Computed values

formula & symmetry & system & functional & remark & result \\
\hline
Si(001)-(2×1)-Br surface & - & neutral C atom on Si's site, surface supercell of 2.36 nm² & RPBE//r2SCAN+rVV10 & r2SCAN+rVV10 missed its lab check & layer-9-to-layer-6 segregation energy, negative values favour segregation -0.03 eV \\
wurtzite GaN with Zn on 8.33% of the cation sites and Hf on 8.33% of the cation sites & - & stress-free, one quasi-random Ga40Zn4Hf4N48 cell, uniform polarization reversal through the layered hexagonal structure & DFT (LDA) & not checked against measurements & barrier height for polarization switching 358.3 meV per formula unit; energy of the switched state relative to the initial state, with the dopant sites unchanged 0.4 meV per formula unit; P$_{sp}$ (half the switching charge along c) 129.9 μC/cm2 \\
gaseous SiBr & - & name: bromosilylidyne radical & ωB97X-D3(BJ) & - & zero-point vibrational energy 0.027 eV; harmonic frequency 436 1/cm \\
amorphous oxide with a metal composition of In:Ga:Zn = 4:2:3 & - & In atom (neighbours O at 2.07, 2.08, 2.11, 2.12 and 2.25 Å; nearest metal Zn at 3.04 Å), defect-free, melt-quenched sample 4 & HSE06 ΔSCF on r2SCAN geometries & not checked against measurements; a learned potential made the glass & indium 3d core-level binding energy minus its mean value in the film without defects 0.00 eV \\
gallium- and fluorine-doped tetragonal Hf$_{0.5}$Zr$_{0.5}$O$_2$ (space group P42/nmc) with Ga on 6.25% of the cation sites and F on 3.12% of the anion sites & - & zero stress, one Hf$_{15}$Zr$_{15}$Ga$_2$O$_{62}$F$_2$ special quasirandom structure (SQS) & r2SCAN+rVV10 & the tetragonal cell is distorted, and is tetragonal only on average & average effective coordination number of O 3.2; d$_{mean}$(O), bond length 2.116 Å; average effective coordination number of F 2.4; d$_{mean}$(F), bond length 2.174 Å \\
aqueous [VOF2(H2O)3]⁺ & - & distorted octahedral, singlet & B3LYP-D4/C-PCM with no outer waters & - & O–H bond length for the most positively charged H 0.974 Å; ZPE 223.7 kJ/mol; co-ordination number of the vanadium centre 6 \\
antiparallel bilayer HfSe$_2$ halfway between the AbC AcB and AbC BaC stackings & - & +2% in-plane biaxial strain, sites labeled bottom to top, uppercase for anions and lowercase for cations & r2SCAN+rVV10 & not checked against measurements & E$_{tot}$ − E$_{tot}$(AbC AcB stacking) 13.50 meV per unit cell; vdW gap d$_{vdW}$ (atomic plane to atomic plane) 3.300 Å \\
aqueous-phase HF$_2$⁻-induced Zn–O cleavage of Zn(OH)(H$_2$O)$_2$–OSn(OH)$_3$ (a cluster representing an oxide of In, Ga, Zn or Sn, such as IGZO or ITO) & - & 3 additional explicit waters, etchant concentration 1 mol/L, via initial coordination of the entering group to the metal & ωB97M-V/C-PCM//B3LYP-D4 & this method missed its lab check; the metal has fewer neighbors than in many solids, so may react far more easily than its film; the metal may hold too few waters; ωB97M-V's barriers on metals are below measured ones; forms with a further bridge, which can be much lower, were left out & ΔG‡ at 25 °C (maximum rise in G from the reactants or any prior minimum) 38.3 kJ/mol; log10 of the per-bond transition state theory rate in s⁻¹ at 25 °C in 1 M etchant 6.1 \\
electron-induced heterolytic cleavage HfF$_3$Cl → HfF$_3$⁺ + Cl⁻ in the gas phase & - & - & r2SCAN-D4//ωB97X-D3(BJ) & not checked against measurements & E$_{th}$ (thermochemical, 0 K) 9.79 eV \\
two H at a single O vacancy site in amorphous In Ga Zn oxide with In, Ga and Zn in the atomic ratio 1:3:6 & - & - & DFT-HSE06 & a learned potential made the glass; not checked against measurements; the RPA puts such levels lower in energy & standard deviation of the ε(+2/0) transition level across defect sites 0.17 eV; standard deviation of the (+2/0) charge transition level over sites, after any downhill hop in each charge state 0.14 eV \\
the gas-phase reaction Nb(NH2)5 → Nb(NH2)4 + NH2 & - & - & a collision-limit estimate on ωB97M-V//PBE0-D3(BJ) & not checked against measurements & upper-limit estimate of log10(k$_∞$ / s⁻¹) at T = 200 °C -10.8; upper-limit estimate of log10(k$_∞$ / s⁻¹) at T = 300 °C -5.7; upper-limit estimate of log10(k$_∞$ / s⁻¹) at T = 400 °C -2.2 \\
gas-phase ion-pair formation e⁻ + Rh(EtCp)(C2H4)2 → Rh(C2H4)2⁺ + EtCp⁻ + e⁻ & - & - & ωB97M-V//ωB97X-D3(BJ) & not checked against measurements; a ground state's spin is unsure & E$_{th}$ (thermochemical, 0 K) 8.64 eV \\
the gas-phase dissociative electron attachment e⁻ + TeHF → TeH + F⁻ & - & - & B2GP-PLYP-D3(BJ)//ωB97X-D3(BJ) & not checked against measurements & E$_{th}$ (thermochemical, 0 K) -0.04 eV \\
gas-phase reaction Ba(dmap)2 + H2O → Ba(OH)(dmap) + Hdmap & - & dmap: 1-dimethylamino-2-propoxo & transition-state theory on CCSD(T)//PBE0-D3(BJ) & not checked against measurements; the saddle lies below the separated products; the reactants first form a complex; the barrier from the reactants' complex may be much higher & log10 of the pseudo-first-order rate constant in s⁻¹ at 100 Pa of co-reactant and 200 °C 5.2; log10 of the pseudo-first-order rate constant in s⁻¹ at 100 Pa of co-reactant and 300 °C 6.0; log10 of the pseudo-first-order rate constant in s⁻¹ at 100 Pa of co-reactant and 400 °C 6.7 \\
amorphous oxide with a metal composition of In:Ga:Zn = 1:2:1 & - & O atom (bonded to 1 In and 2 Ga; 2.98 Å from the defect) at an O vacancy (charge +2; the missing O was bonded to 1 In and 2 Ga; nearest metals Ga at 2.1 Å, In at 2.4 Å, Ga at 2.5 Å, Ga at 3.2 Å and Ga at 3.4 Å) & LAK on r2SCAN geometries & such values missed their lab check; a learned potential made the glass & oxygen-17 quadrupolar coupling C_Q 5.36 MHz \\
C substituting for N in an orthorhombic Hf$_{0.5}$Zr$_{0.5}$O$_2$ capacitor with TiN(111) electrodes and 5.6 additional O atoms per nm² & - & electrode side of interface 1, 1.1 Å from the interface, 6 Ti neighbours, 6.3×10¹³ /cm² & DFT-r2SCAN & one site in one model; the oxide holds a little charge at the Fermi level; only its sign was checked against measurements & ΔSBH for electrons (positive = increase in effective work function) 0.00 eV \\
gas-phase reaction BH2Ph → BH + C6H6 & - & - & ωB97M(2)//PBE0-D3(BJ) & not checked against measurements & Δ‡H at 298 K (one step) 422.3 kJ/mol \\
gaseous CrF4 & - & name: chromium tetrafluoride & ωB97M-V without VV10//ωB97X-D3(BJ) & - & total dipole moment 0.01 D \\
reaction [Al(H$_3$SiO$_4$)(H$_2$O)$_5$]²⁺ + H$_3$SiO$_4$⁻ ⇌ [Al(H$_3$SiO$_4$)$_2$(H$_2$O)$_4$]⁺ + H$_2$O in aqueous solution & - & ligand, in any protonation state: silicate & r2SCAN-D4/SMD//B3LYP-D4 with 12 explicit outer waters & the same calculation in ωB97M-V/SMD missed its lab check; the method's mean absolute error on like measurements is 1.9 log units & log10 of the stability constant at 25 °C 3.5 \\
product complex of the gas-phase silylation MoCp(CO)2(NO) + SiH4 → Mo(SiH3)(CO)2(NO) + CpH & - & spin-zero state & PW6B95-D3(BJ)//ωB97X-D3(BJ) & not checked against measurements & enthalpy relative to the separated reactants at 298 K 114.0 kJ/mol \\
wurtzite Ga$_{0.75}$Sc$_{0.25}$N doped with 8.33% Al on the cation sites & - & zero stress, one Ga$_{32}$Sc$_{12}$Al$_4$N$_{48}$ special quasirandom structure (SQS) & DFT (LDA) & - & unit-cell parameter a 3.235 Å; c-axis lattice parameter 5.127 Å \\
ionizing electron–Re(NH$_2$) collision yielding NH$_2$⁺ + Re + 2e in the gas phase & - & - & ωB97M-V//ωB97X-D3(BJ) & not checked against measurements & E$_{th}$ (thermochemical, 0 K) 13.75 eV \\
charge-compensated Zn-doped tetragonal Hf$_{0.5}$Zr$_{0.5}$O$_2$ (P42/nmc) with Zn on 3.12% of cation sites and vacancies on 1.56% of O sites & - & lattice-matched to the polar phase's (001) plane under +2% biaxial strain, own minimum-energy orientation, cation disorder from a single Zr$_{16}$Hf$_{15}$ZnO$_{63}$ SQS & HSE06 on r2SCAN+rVV10 geometries & not checked against measurements; the tetragonal cell is distorted, and is tetragonal only on average & theoretical band gap (counting any defect levels) 5.54 eV \\
free-standing (010) slab of monoclinic (P21/c) ZrO$_2$ with 6 cation layers & - & adsorbate: O as peroxide, atoms added per face per cell: 1, cell area: 27 Å² & r2SCAN+rVV10 & not checked against measurements & avg. bond length of surface O (CN = 2) 1.98 Å; average q$_{Bader}$ of surface O bound to 2 cations -1.22 e; avg. bond length of surface O (CN = 4) 2.22 Å; average q$_{Bader}$ of surface O bound to 4 cations -1.36 e; mean bond length of peroxide O bound to 2 cations (at the surface) 2.18 Å; mean Bader charge of peroxide O bound to 2 cations (at the surface) -0.66 e \\
monoclinic As2Se3 & P21/c & Sb on Se's site, on the 4e site with 2 As neighbours at a mean 2.45 Å & DFT-HSE06 & a charge may not be stable; not checked against measurements & transition level (3+/1+) above E$_v$ 0.06 eV; transition level (3+/1+) below E$_c$ 2.00 eV \\
interstitial H in amorphous InGaZnO$_4$ (cooling rate of 270 × 10¹² K/s) & - & - & HISS & a learned potential made the glass; not checked against measurements & σ[ε(+1/-1)] across samples (lowest-energy site for each q, only the hydride for q = -1) 0.15 eV \\
am-Al$_2$O$_3$ with 7.2 F per nm² of surface & - & cell area 1.11 nm² & r2SCAN+rVV10 & one patch of a glass that a learned potential made; the surface is metastable, as it has a lower form & valence band maximum of the slab relative to vacuum -8.27 eV; vacuum-aligned CBM energy of the slab -3.63 eV \\
Si & - & manganese at a substitutional site, most stable geometry for each charge state & DFT-HSE06 & - & triply degenerate eigenvalue of the elastic dipole tensor (q = +1, E$_F$ = E$_v$, > 0 for dilatation of the crystal) 3.8 eV \\
wurtzite AlN with O on 6.25% of the anion sites and compensating vacancies on 2.08% of the cation sites & - & stress-free, Al47N45O3 cell, single domain & DFT-r2SCAN & not checked against measurements & stiffness coefficient C11 389 GPa; stiffness coefficient C12 132 GPa; stiffness coefficient C13 103 GPa; stiffness coefficient C33 365 GPa; stiffness coefficient C44 118 GPa \\
WO$_3$ & P2$_1$/c & sulfur substitutional on oxygen, 4e site, 2-fold W coordination, ⟨d⟩ = 1.97 Å & r2SCAN with HSE06 band edges & a lower state may be missing; a further charge may be stable & q$_{max}$ (stable charge states) 6 e; lowest thermodynamically stable charge state 0.00 e \\
gas-phase dissociative ionization e⁻ + Sn(O)Me2 → Sn(O)Me⁺ (rearranged) + CH3 + 2 e⁻ & - & - & PBE0-D3(BJ)//ωB97X-D3(BJ) & not checked against measurements & E$_{th}$ (thermochemical, 0 K) 7.61 eV \\
first intermediate in the aqueous cleavage of the Ge-Ge bond of Ge(GeH3)3-GeH3 (a cluster model of germanium) by water & - & 3 further explicit waters, in pure water, direct path with no adduct; at this point: with the bond broken and a new group on the center & B3LYP-D4/C-PCM & - & Ge–Ge distance to the leaving group 4.177 Å; Ge–O bond distance (new bond) 1.871 Å; angle between the newly bound group and the leaving group at the reaction center 50 degrees \\